{"compound": "Sr4GaSi3", "space_group": "Pmm2, no. 25", "system": "+1% [001] uniaxial strain", "method": "DFT-PBEsol", "average volume per atom [Å3/atom]": 27.8}
{"compound": "Cr7Ge", "space_group": "Pm-3, no. 200", "system": "(111)-plane biaxial strain: +2%", "method": "PET-OMat-S (machine-learned potential)", "average volume per atom [Å3/atom]": 12.1}
{"compound": "LaCmBr3Cl3", "space_group": "P-6, no. 174", "method": "DFT-PBEsol", "highest spin magnetic moment among all atomic sites [μB]": 6.729}
{"compound": "BaNiPb3", "space_group": "I4mm, no. 107", "method": "TM", "theoretical energy gap [eV]": 0.00}